Calculated properties

Au$_{2}$NaKTe$_{2}$ [Amm2] / DFT (PBEsol) (remark: doubtful: it relaxed to a cell whose proportions differ from the given one's by over 8%) / formation energy per atom: -0.5 eV per atom
NaFeI4 [I-4] / DFT (PBEsol) / formation energy per atom: -0.7 eV per atom
Cd$_{4}$HgSe$_{5}$ [I$\bar{4}$] / DFT-LDA (remark: doubtful: it includes the strain energy of another functional's geometry) / formation energy per atom: -0.5 eV per atom
SnBa$_{2}$OS$_{3}$ [Immm] / optB88-vdW / formation energy per atom: -1.9 eV per atom
ZrCuAl5 [P4/mmm] / PET-OMAD-S (machine-learned potential) / formation energy per atom: -0.3 eV per atom
Zn$_{7}$CdS$_{7}$Se [P3m1] / PET-OMAD-S (machine-learned potential) / formation energy per atom: -0.8 eV per atom
Ni$_{6}$VTa [Cmmm] / SevenNet-0 (machine-learned potential) / formation energy per atom: -0.3 eV per atom
CdP2O6 [P-31m] / HSE06 hybrid DFT (remark: doubtful: it includes the strain energy of another functional's geometry) / formation energy per atom: -2.0 eV per atom
In$_{2}$SbSe [P4/mmm] / DFT-LDA / formation energy per atom: -0.3 eV per atom
CrBaF$_{6}$ [R$\bar{3}$] / DFT (PBEsol) / formation energy per atom: -3.0 eV per atom
Li6InSn [P-6m2] / HSE06 hybrid DFT (remark: doubtful: it includes the strain energy of another functional's geometry) / formation energy per atom: -0.3 eV per atom
alarsite (aluminum orthoarsenate) / DFT (PBEsol) / formation energy per atom: -2.0 eV per atom [experimental value: formation enthalpy -1431.1 kJ/mol (298.15 K)]
Sc$_{3}$GeTe$_{2}$ [Immm] / r2SCAN meta-GGA / formation energy per atom: -1.3 eV per atom
InFe [Pm$\bar{3}$m] / DFT-LDA / formation energy per atom: 0.3 eV per atom
Zr$_{2}$CN$_{4}$ [P$\bar{3}$m1] / DFT-LDA / formation energy per atom: -1.4 eV per atom
Pb4HgSTe4 [R-3m] / r2SCAN meta-GGA / formation energy per atom: -0.4 eV per atom
MgPbCdSnTe4 [P2/m] / MACE-MPA-0 (machine-learned potential) / formation energy per atom: -0.5 eV per atom
CoRh$_{3}$ [Pm$\bar{3}$m] / TPSS / formation energy per atom: 0.1 eV per atom
SnIn$_{2}$MgAs$_{4}$ [I$\bar{4}$2m] / MACE-MPA-0+D3(BJ) (machine-learned potential) / formation energy per atom: -0.2 eV per atom
PdHfGeSi [Pmn2$_{1}$] / DFT (PBEsol) / formation energy per atom: -0.5 eV per atom
Al$_{8}$Rh$_{3}$Ni [Pm$\bar{3}$m] / DFT-LDA / formation energy per atom: -0.6 eV per atom
GaIr$_{3}$Sc$_{2}$ [R$\bar{3}$m] / DFT (PBEsol) / formation energy per atom: -0.8 eV per atom
TlSbTeO$_{6}$ [P312] / HSE06 hybrid DFT / formation energy per atom: -1.1 eV per atom
Hg3Zn4Se7 [I-4m2] / PET-OMAD-S (machine-learned potential) / formation energy per atom: -0.5 eV per atom